{"formula": "interstitial oxygen in the subsurface region of TiN(100)", "case": "1.4 O atoms/nm², most stable site up to 2.15 Å deep", "xc": "rev-vdW-DF2", "remark": "a host atom moved far off its site", "height h of O above the top atoms of the bare surface [angstrom]": -0.02, "distance from the oxygen atom to its nearest nitrogen neighbor [angstrom]": 1.54, "distance from the oxygen atom to its nearest titanium neighbor [angstrom]": 2.15, "net charge on oxygen (Bader partitioning) [e]": -1.02}